Task: estimate the HSE06 result for the W_Hf-Mg_Hf complex in baddeleyite-type hafnium oxide.
Answer: pairing energy (Mg_Hf^{2-} + W_Hf^{2+} → (Mg_Hf–W_Hf)^{0}, > 0 is attractive) 1.19 eV, pairing energy (Mg_Hf^{2-} + W_Hf^{1+} → (Mg_Hf–W_Hf)^{1-}, > 0 is attractive) 0.69 eV, pairing energy (Mg_Hf^{2-} + W_Hf^{0} → (Mg_Hf–W_Hf)^{2-}, > 0 is attractive) 0.16 eV and pairing energy (Mg_Hf^{2-} + W_Hf^{1-} → (Mg_Hf–W_Hf)^{3-}, > 0 is attractive) -0.29 eV